{"compound": "Cu1 Nb1 Rh2", "space_group": "P4/mmm, #123", "system": "V_Cu (q = 0) defect, 32 atoms/cell", "method": "HSE06 hybrid DFT", "density of states within about 0.4 eV of the Fermi energy [states/eV per atom]": 0.193}
{"compound": "Al3 C3 Gd1", "space_group": "P63/mmc, #194", "method": "MVS", "density of states within about 0.4 eV of the Fermi energy [states/eV per atom]": 0.028, "spin polarization P close to the Fermi level [%]": 74.02, "maximum local spin moment [Bohr magnetons]": 6.772}